Computed values

[one-shot HSE06 on r2SCAN+rVV10 orbitals and geometries] freestanding ZrO2 membrane with (011) faces and 8 cation layers, derived from the polar oIII polymorph (Pca2_1), polar axis c, with 1 × (O replaced by NH) on each face per 38 Å² cell (remark: not checked against measurements; it may have no barrier to the lower form; sensitive to the arrangement of H; only metastable; the k-mesh can miss a band edge): IE (positive polar face) = 5.80 eV, VBM depth below the vacuum level of the negative polar face = 6.87 eV, EA (positive polar face) = 1.57 eV, electron affinity of the negative polar surface = 2.64 eV, theoretical band gap (counting any surface states) = 4.2 eV
[r2SCAN+rVV10] freestanding (210)-oriented antipolar Pbca HfO2 thin film with a thickness of 8 cation layers, indexed on a 10.0 × 5.2 × 5.0 Å cell, with 6 H2O taken up on each face per 73 Å² cell (remark: the same calculation in HSE06 missed its lab check; sensitive to the arrangement of H; the k-mesh can miss a band edge): ionisation potential from the bulk valence band maximum averaged over the two faces = 6.38 eV
[one-shot HSE06 on r2SCAN+rVV10 orbitals and geometries] vacuum-separated Hf0.5Zr0.5O2 (011) slab containing 8 cation layers and constructed from the monoclinic structure (space group P21/c), Hf and Zr in alternate planes, with 3 × (O replaced by 2 F) on each face per 38 Å² cell (remark: not checked against measurements; the k-mesh can miss a band edge): energy from the valence band maximum to the vacuum level (average of both surfaces) = 10.59 eV, mean of the top- and bottom-surface EAs = 4.70 eV
[r2SCAN+rVV10] a free-standing (110) film of 2 cation layers cut from α-PbO2-type (Pbcn) SnO2, indexed on a 4.7 × 5.7 × 5.2 Å cell, bare (remark: not checked against measurements; the k-mesh can miss a band edge): energy from the valence band maximum to the vacuum level (average of both surfaces) = 7.60 eV, mean of the top- and bottom-surface EAs = 5.62 eV, theoretical band gap (counting any surface states) = 2.0 eV